{"compound": "diamond cubic elemental silicon", "system": "aluminum–sulfur complex (Al(Si)–S(Si)), charge 0, spin 1/2, about Cs symmetry, nucleus: Si with 4 Si at 2.35 to 2.36 Å, 5.77 Å from the atom with the most spin, mean of 2 alike", "method": "HSE", "remark": "the isotropic part lacks core polarization", "isotropic ²⁹Si hyperfine coupling a [MHz]": -31.5, "axial ²⁹Si hyperfine coupling b (A∥ = a + 2b) [MHz]": -1.64}
{"compound": "4H-carborundum", "space_group": "P63mc, #186", "system": "boron–fluorine complex (B(C)–F(C)), 4H polytype, charge +1, spin 1/2, on the quasi-cubic site of C and the quasi-cubic site of C, about C1 symmetry, nucleus: Si with 4 C at 1.87 to 1.90 Å, 3.12 Å from the atom with the most spin", "method": "PBEsol on HSE06 geometries", "remark": "this charge is never the stable one; the isotropic part lacks core polarization", "isotropic ²⁹Si hyperfine coupling a [MHz]": -92.3, "axial ²⁹Si hyperfine coupling b (A∥ = a + 2b) [MHz]": -1.17}